First-principles data

- aqueous [V(SO4)(H2O)5]⁺, octahedral, triplet, ligand bound by 1 sulfuryl O; ligand, in any protonation state: sulfate: ωB97M-V/SMD//B3LYP-D4 with no outer waters E_HOMO -10.345 eV, LUMO energy (may be a diffuse state) -0.846 eV, continuum solvation energy -564.4 kJ/mol, μ (center-of-mass origin) 29.78 D
- [Ga(C3H4N2)2(OH)(H2O)3]²⁺ dissolved in water, octahedral, singlet, ligand bound by 2 ring N, protonated at ring N ×2; ligand, in any protonation state: imidazole: ωB97M-V/SMD//B3LYP-D4 with no outer waters E_HOMO -9.466 eV, LUMO energy (may be a diffuse state) 0.455 eV, continuum solvation energy -775.8 kJ/mol, μ (center-of-mass origin) 4.52 D